DFT results

silicon, chromium at an interstitial site adjacent to a substitutional gallium atom, charge +1, spin 2, about Cs symmetry, nucleus: Cr with 1 Ga at 2.46 Å and 9 Si at 2.52 to 2.82 Å, part of the defect and with the most spin; DD-PBE0 on HSE06 geometries (remark: not checked against measurements); quadrupole coupling eQVzz/h of ⁵³Cr 13.5 MHz